1. magnesia (MgO) (Fm-3m, #225), (110) face, 18.0 Å film: LDA surface energy γ 2.7 J m⁻² [experimental value: MgO (Fm-3m): mean surface energy 1 J/m² (298 K)]
2. CrSi4W (Cmmm, #65), (100) face, 4.4 Å film: GGA-PBE (remark: doubtful: it includes the strain energy of another functional's geometry) surface energy γ 2.1 J m⁻²
3. Al2Cu (P2/m), (001) surface, 13.2 Å film: LDA (remark: doubtful: it includes the strain energy of another functional's geometry) surface energy γ 1.2 J m⁻²
4. cobalt monoboride (CoB) (Pnma, #62), (001) face, 3.9 Å film: MACE-MPA-0 (machine-learned potential) surface energy γ 2.5 J m⁻²
5. CrNaSe2 (R-3m, #166), (11-20) face, 3.8 Å film: SevenNet-0 (machine-learned potential) surface energy γ 0.3 J m⁻²
6. CGe2Si3 (P3m1, #156), (11-20) face, 7.3 Å film: SevenNet-0 (machine-learned potential) surface energy γ 0.5 J m⁻²
7. D03 Fe3Ga (Fm-3m), (110) surface, 6.0 Å film: SevenNet-0 (machine-learned potential) surface energy γ 1.7 J m⁻²
8. CuNi3Sn2 (Immm, #71), (001) face, 19.1 Å film: GGA-PBEsol (remark: doubtful: it includes the strain energy of another functional's geometry) surface energy γ 1.2 J m⁻²